Computed values

Ni2WO5 (space group Cc); r2SCAN+U; calculated least direct gap 2.86 eV
NiAl2ZrN4 (space group P3m1); r²SCAN (remark: the magnetic order is undecided); largest atomic moment 1.48 μB; magnetisation 0.00 T; size of the spin polarisation at Fermi level 100 %; lead of parallel spins over the best other order -27 meV per magnetic atom
V2O3 (vanadium trioxide) (space group Pbcn), double counting: following, kelvin: 600; r2SCAN+DMFT at 600 K, paramagnetic; paramagnet's largest lasting local moment along one axis by DMFT 1.92 μB; largest instantaneous local moment along one axis by DMFT 2.14 μB
NbV2Si (space group P42/mmc); r²SCAN; volume 14.2 Å³/atom
bcc elemental bismuth, non-spin-polarized; r2SCAN+rVV10; density 11.36 g/cm³; cohesive energy 2.36 eV/atom; states at Fermi level 0.62 per eV per atom [experiment: Bi (R-3m): cohesive energy = 207.1 kJ/mol, or 2.146 eV per atom (sublimation enthalpy at 298 K); Bi (arsenic structure, R-3m): density = 9.75 g/cm³]
MnSc2HfSe6 (space group R-3); r2SCAN+rVV10; largest atomic moment 4.34 μB; magnetisation 0.00 T; lead of parallel spins over the best other order -20 meV per magnetic atom
NbMn3Ir5 (space group R3); LDA; twist of the spin spiral, by the generalised Bloch theorem 161 ° per nm
Sc2ReOs5B2 (space group P4/mbm); r²SCAN; magnetic moment 0.00 μB/atom
STAS (Sr3Al3TaSi2O14); G0W0 from r2SCAN; calculated excess of the least direct gap over the band gap by G0W0, before the exciton 0.05 eV
Sr3YSb3 (space group P21/m), non-spin-polarized; r²SCAN; volume 37.7 Å³/atom
Mg4V3O7 (space group R-3); HSE06; formation energy -2.67 eV/atom
(301) Pd2CoIn surface (space group I4/mmm); PBEsol; work function 4.49 eV